- RuAl (ruthenium monoaluminide) [Pm-3m], random distribution of Ta on the Al sublattice, defect-to-lattice-site ratio 6.1:100, corresponding to 12% of the aluminum positions: PBEsol typical Ta–Ta NN distance 3.86 Å, typical interatomic distance from tantalum to the closest aluminum atom 2.97 Å, typical interatomic distance from tantalum to the closest ruthenium atom 2.59 Å, typical Al–Al NN distance 2.96 Å, typical interatomic distance from aluminum to the closest ruthenium atom 2.57 Å, typical Ru–Ru NN distance 2.96 Å